Computed values

GaN, pair made of scandium incorporated on the gallium sublattice and manganese incorporated on the gallium sublattice, charge +1, spin 3/2, about Cs symmetry, nucleus: Ga with 4 N at 1.93 to 2.01 Å, 3.2 Å from the atom with the most spin, mean of 2 alike by DD-PBE0 on HSE06 geometries (remark: the isotropic part lacks core polarization) => isotropic hyperfine parameter a(⁶⁹Ga) 19.7 MHz, dipolar hyperfine coupling T(⁶⁹Ga) (A∥ = A$_{iso}$ + 2T) 1.01 MHz